Computed values

formula & symmetry & system & theory & remark & result \\
\hline
TiWPtSi3 & Amm2 & - & vdW-DF3-opt1 & doubtful: it includes the strain energy of another functional's geometry & E$_{f}$ -0.32 eV atom⁻¹ \\
TiO2(B) & C2/m & +4.5% shear strain between [001] and [010] & HSE06 & - & ⟨d$_{NN}$⟩ 1.842 Å; d$_{min}$(Ti–first shell) 1.753 Å; longest center-to-vertex distance in the Ti coordination polyhedron 2.119 Å \\
Y2Mn2Ga2Si & C2/m & - & PET-OMat-S (machine-learned potential) & - & atomic volume 19.0 Å³/atom \\
Ga$_{4}$N$_{3}$P & R3m, rhombohedral & - & r2SCAN & - & atomic volume 13.4 Å³/atom \\
CoNi6Sb & P4/mmm & +0.5% biaxial strain in the (110) plane & r2SCAN & - & atomic volume 11.7 Å³/atom \\
In2TlNaICl3 & Pm, #6 & - & LDA & - & m$_{e}$* 0.48 mₑ \\
Ca$_{4}$Se$_{3}$ & R-3m, rhombohedral & - & LDA & - & DOS within ~0.2 eV of E$_{F}$ 0.186 states/eV per atom \\
Ag$_{2}$Co$_{3}$Rh & Amm2, orthorhombic & - & BEEF-vdW & - & DOS within ~0.2 eV of E$_{F}$ 1.079 states/eV per atom; electron spin polarization in an energy window around E$_{F}$ -73.10 %; largest atomic spin magnetic moment 1.844 μB \\